Computed values

optB88-vdW//rev-vdW-DF2 predicts that loss of an H atom from surface-bound Mo((CH3)3CN)2(N(CH3)2)2, leaving Mo((CH3)3CN)2(CH3NCH2)(N(CH3)2)* and H* on Mo(321) with a 7.8 O/nm² precoverage (1.67 nm² surface supercell) (remark: the same calculation in rev-vdW-DF2 missed its lab check on clean surfaces' barriers; the layer rearranges into a higher form than its reference, and a lower one may exist; it may split as it lands) has an ETS − EIS, with the adsorbed reactant as initial state of 0.95 eV.

r2SCAN+rVV10//rev-vdW-DF2 predicts that the bond scission of adsorbed CF3C(O)CO that gives CC(CF3)O* and O* on iridium (100) (remark: the same calculation in rev-vdW-DF2 missed its lab check) has an ETS − EIS, with the adsorbed reactant as initial state of 0.96 eV.

RPBE//rev-vdW-DF2 predicts that the step Ru(acac)3* → Ru(CH3C(O)CHC(CH2)O)(acac)2* + H* on the (10-15) face of ruthenium precovered by 4.1 CH3 adsorbates per nm² (1.69 nm² cell, acac: acetylacetonate) (remark: the reactant is unbound in this method, so this means little) has an ETS − EIS, with the adsorbed reactant as initial state of 1.13 eV.

rev-vdW-DF2 predicts that the elementary step CH3N(CH2)CH3* → CH3N(CH2)CH2* + H* on the Al/Cu-terminated η2-CuAl(001) surface, with cell axes ordered b < c < a (remark: this method missed its lab check) has an ETS − EIS, with the adsorbed reactant as initial state of 1.44 eV.

optB88-vdW//rev-vdW-DF2 predicts that Rh(CH2CHCH2)3* → Rh(CH2CHCH2)2(CH2CHCH)* + H* on Rh(111) precovered with 10.2 O/nm² (1.57 nm² surface supercell) (remark: the same calculation in rev-vdW-DF2 missed its lab check on clean surfaces' barriers; an adsorbed state may be short-lived) has an ETS − EIS, with the adsorbed reactant as initial state of 0.78 eV.

rev-vdW-DF2 predicts that the bond scission of adsorbed CoH(PF3)4 that gives Co(PF3)4* and H* on cobalt (0001) (remark: this method missed its lab check; it probably has a faster way to split) has an ETS − EIS, with the adsorbed reactant as initial state of 0.32 eV and a TS energy vs. gas-phase reactant of -0.24 eV.

rev-vdW-DF2 predicts that Mo(CO)6(ads) → Mo(CO)5(ads) + CO(ads) on Si-terminated MoSi2(112) (tetragonal phase) precovered with 3.6×10¹⁴ N(CH3)2 per cm² (1.65 nm² surface supercell) (remark: this method missed its lab check on clean surfaces' barriers) has an ETS − EIS, with the adsorbed reactant as initial state of 1.59 eV and a TS energy vs. gas-phase reactant of 1.19 eV.

r2SCAN+rVV10//rev-vdW-DF2 predicts that the reaction Al(EtCp)* → Al* + (EtCp)* on Al/Ru-terminated RuAl(110) (remark: the same calculation in rev-vdW-DF2 missed its lab check; the barrier may be too low, as DFT didn't follow the whole path; DFT didn't follow the whole path; the slab's lower magnetic state isn't used) has an ETS − EIS, with the adsorbed reactant as initial state of 0.73 eV and a TS energy vs. gas-phase reactant of -3.02 eV.

rev-vdW-DF2 predicts that the loss of one H atom from adsorbed CH3CH(CH3)NH2 to the Co/Si-terminated CoSi2(110) surface, leaving CH3CH(CH3)NH* and H* (remark: this method missed its lab check) has an ETS − EIS, with the adsorbed reactant as initial state of 0.85 eV and a TS energy vs. gas-phase reactant of -0.44 eV.

r2SCAN+rVV10//rev-vdW-DF2 predicts that the reaction Hf(NH2)Cp2Cl* → HfCp2(NH)Cl* + H* on Hf/N-terminated HfN(100) (remark: the same calculation in rev-vdW-DF2 missed its lab check) has an ETS − EIS, with the adsorbed reactant as initial state of 1.56 eV.

r2SCAN+rVV10//rev-vdW-DF2 gives the reaction Ni(CH2CHCH2)(Cp)* → Ni(CH2CHCH2)* + (Cp)* on Ni/Si-terminated NiSi(111) precovered with 2.6 H per nm² (1.16 nm² cell) (remark: the same calculation in rev-vdW-DF2 missed its lab check on clean surfaces' barriers; the layer rearranges into a higher form than its reference, and a lower one may exist; the barrier may be too high, as the path starts above the reactants' lowest state; DFT didn't follow the whole path) an ETS − EIS, with the adsorbed reactant as initial state of 0.59 eV.

rev-vdW-DF2 predicts that the reaction TaCp(CO)4* → Ta(cyclo[CCHCHCHCH])(CO)4* + H* on N-terminated ε-TaN(10-11) (remark: this method missed its lab check; a lower path, on which other bonds change too, may exist) has an ETS − EIS, with the adsorbed reactant as initial state of 0.65 eV and a TS energy vs. gas-phase reactant of -3.12 eV.

r2SCAN+rVV10//rev-vdW-DF2 gives the reaction CH4* → CH3* + H* on Al-terminated D023-ZrAl3(110) (remark: the same calculation in rev-vdW-DF2 missed its lab check) an ETS − EIS, with the adsorbed reactant as initial state of 1.42 eV and a TS energy vs. gas-phase reactant of 1.29 eV.